Task: estimate the DFT-HSE06 result for oxygen interstitial near the heterointerface of an amorphous HfO₂ film on amorphous InGaZn₄O₇ (in a-InGaZn₄O₇, 7.1 Å from interface 1, bonded to 1 In, 1 O and 1 Zn for q = 0, to 1 Ga, 1 In and 1 Zn for q = -2) (remark: one site in one model; shallow levels aren't counted; the defect moves or rebonds away from this site).
Answer: equilibrium trap charge state with E_F at E_v of a-InGaZn₄O₇ 0.00 e and charge state of lowest formation energy at the conduction band minimum of amorphous InGaZn₄O₇ -2 e